First-principles data

## SnS (Cmce)
HSE06@PBE results
calculated bandgap: 1.1 eV
experimental value: SnS (Pnma): band gap 1.08 eV (300 K, optical absorption)